Calculated properties

Formula & Case & Method & Remark & Quadrupole coupling C_Q of ⁷¹Ga [MHz] & Field-gradient asymmetry η \\
\hline
amorphous InGaZnO4 (cooled at 270 K/ps) & Ga atom (bonded to 4 O; 3.31 Å from the defect) at an O vacancy (charge 0; the missing O was bonded to 2 In, 1 Ga and 1 Zn; nearest metals Ga at 1.5 Å, Zn at 2.2 Å, In at 2.3 Å, In at 2.8 Å and Ga at 3.3 Å) & r2SCAN meta-GGA & such values missed their lab check; a learned potential made the glass & 15.8 & 0.40 \\